Task: estimate the r²SCAN+rVV10 result for a neutral Ni antisite on the Fe site (Ni_Fe) in FePt3Ni2 (Cmmm, #65) (36-atom supercell, elemental reference states) (remark: doubtful: it includes the strain energy of another functional's geometry).
Answer: E_form 0.40 eV

Task: estimate the SevenNet-0 (machine-learned potential) result for a neutral P antisite on the Ag site (P_Ag) in K4AgAuP2 (C2/m, #12) (32-atom supercell, elemental reference states).
Answer: E_form 0.33 eV